First-principles data

* AlGeTe (R-3m, No. 166), start: r²SCAN: GW (G0W0@r2SCAN) theoretical bandgap 1.39 eV
* Ac2BiO2 (Cmce): r2SCAN density ρ 8.78 g/cm^3, energy above the convex hull of competing phases -110 meV/atom, atomization energy per atom 5.88 eV per atom
* Tl<sub>3</sub>SbS<sub>3</sub> (R3m, No. 160): HSE06 with spin-orbit coupling where it matters, at 300 K density of states effective mass of holes calculated with the HSE06 hybrid functional 1.44 mₑ
* weberite-type Ag<sub>2</sub>Te<sub>2</sub>O<sub>7</sub>: HSE06 theoretical E<sub>g</sub>^dir 0.70 eV